Simulation summary

crystal	system	functional	remark	result
thiospinel CuRh2S4	relaxed using the r2SCAN functional	DFT-r2SCAN	-	⟨vF⟩ 1.87 ×10⁵ m/s
hexagonal ZnO (P63mc) with S substituting for 6.25% of the O atoms (2.6×10²¹ cm⁻³)	periodic charge-neutral doping, pristine r2SCAN lattice constants, SOC not included	TASK on r2SCAN geometries	not checked against measurements	ratio of doped to pristine conduction band velocity where EF would lie with one electron per dopant, corrected for the array's zone folding 1.01; Bloch character of the unfolded conduction band at the filling level for one electron per dopant atom 92 %; S character of the conduction band at the Fermi level corresponding to one electron per dopant 2.7 %; wavefunction weight of the undoped conduction band on the replaced atom, at the nominal Fermi level for one electron per impurity atom 3.6 %